Calculated properties

BaAgCu$_3$S$_3$ (Cmcm); r2SCAN meta-GGA; magnetization M 0.00 μB per atom